Computed values

TaNb2CN2 (P-6m2), W dopant on a Nb site (W_Nb) (next to 3 C and 3 N), site fraction 1/16; DFT (r2SCAN); electronic DOS in a window of about ±0.4 eV centered on the Fermi energy: 0.304 states/eV per atom
Nb3Rh (Fm-3m); optPBE-vdW; electronic DOS in a window of about ±0.4 eV centered on the Fermi energy: 0.773 states/eV per atom